{"compound": "BaAgTeF", "space_group": "R-3m", "system": "interstitial H", "method": "r2SCAN+rVV10, against HSE06's band edges", "donor level below the CBM [eV]": 1.97}